Simulation summary

Within r2SCAN, CuNiNb6 (Pm-3) is found to have a modulus of elasticity in shear of 78 GPa and a Young's modulus (Y) of 206 GPa.